Simulation summary

We ran DFT-PBEsol on Au substituting for Co in MnCo2Al in Fm-3m (1 in 16) and found that its substitution energy E<sub>sub</sub> is 0.75 eV. When a Pb<sub>Sc</sub> center in Sc<sub>6</sub>TeO<sub>12</sub> in R-3, rhombohedral (sublattice concentration 1/12) is calculated with r²SCAN+rVV10 (remark: doubtful: the cell isn't fully relaxed), the substitution energy E<sub>sub</sub> is 8.34 eV. When a Mn<sub>Ta</sub> center in C15 TaV<sub>2</sub> (sublattice concentration 1/8) is calculated with PET-OMat-S (machine-learned potential), the substitution energy E<sub>sub</sub> is 1.05 eV. When a S<sub>N</sub> center (site 1 of 3) in Zr<sub>7</sub>C<sub>2</sub>N<sub>5</sub> in P-1, triclinic (sublattice concentration 1/10) is calculated with r²SCAN+D3(BJ) (remark: doubtful: it includes the strain energy of another functional's geometry), the substitution energy E<sub>sub</sub> is 1.81 eV. We ran MACE-MPA-0 (machine-learned potential) on a W<sub>Ir</sub> center in A15 Cr<sub>3</sub>Ir (sublattice concentration 1/8) and found that its substitution energy E<sub>sub</sub> is 1.16 eV. We ran DFT-r2SCAN on a K<sub>Ba</sub> center in Ba<sub>2</sub>Pt<sub>6</sub>GaGe in R-3m, rhombohedral (sublattice concentration 1/6) and found that its substitution energy E<sub>sub</sub> is 1.84 eV. When a S<sub>Se</sub> center in Zn<sub>3</sub>Se<sub>2</sub>Te in I-4m2, tetragonal (sublattice concentration 1/10) is calculated with DFT-PBEsol, the substitution energy E<sub>sub</sub> is -0.20 eV. When an Au<sub>Ni</sub> center in NiHfP<sub>2</sub> in P4/nmm, tetragonal (sublattice concentration 1/8) is calculated with DFT (LDA) (remark: doubtful: it includes the strain energy of another functional's geometry), the substitution energy E<sub>sub</sub> is 2.49 eV. We ran MACE-MPA-0 (machine-learned potential) on an O<sub>N</sub> center in Sr<sub>3</sub>IrN<sub>3</sub> in P6<sub>3</sub>/m, hexagonal (sublattice concentration 1/12) and found that its substitution energy E<sub>sub</sub> is -3.31 eV. When a Li<sub>Zn</sub> center in chalcopyrite ZnSiN<sub>2</sub> (sublattice concentration 1/8) is calculated with DFT-PBEsol, the substitution energy E<sub>sub</sub> is 0.99 eV. We ran PET-OMat-S (machine-learned potential) on a Sn<sub>Ge</sub> center in orthorhombic MgGeN<sub>2</sub> in Pna2<sub>1</sub>, orthorhombic (sublattice concentration 1/8) and found that its substitution energy E<sub>sub</sub> is 1.14 eV. We ran DFT (LDA) on a S<sub>Te</sub> center (3-fold site) in SnSb<sub>2</sub>Te<sub>4</sub> in R-3m, rhombohedral (sublattice concentration 1/16) (remark: doubtful: it includes the strain energy of another functional's geometry) and found that its substitution energy E<sub>sub</sub> is -0.17 eV. We ran DFT (LDA) on an As<sub>Al</sub> center in CaTi2O4-type MgAl<sub>2</sub>O<sub>4</sub> (sublattice concentration 1/20) (remark: doubtful: it includes the strain energy of another functional's geometry) and found that its substitution energy E<sub>sub</sub> is 7.06 eV. We ran DFT-PBEsol on As substituting for Te (5-fold site) in CsRbTe3 in Cc (1 in 18) and found that its substitution energy E<sub>sub</sub> is 0.79 eV. When an O<sub>F</sub> center (3-fold site) in KCd<sub>2</sub>F<sub>5</sub> in Immm, orthorhombic (sublattice concentration 1/20) is calculated with DFT-r2SCAN, the substitution energy E<sub>sub</sub> is 3.82 eV. We ran AM05 on a Ca<sub>Ba</sub> center in Ba<sub>2</sub>Au<sub>3</sub>SnSb<sub>4</sub> in C222, orthorhombic (sublattice concentration 1/6) (remark: doubtful: it includes the strain energy of another functional's geometry) and found that its substitution energy E<sub>sub</sub> is 1.54 eV.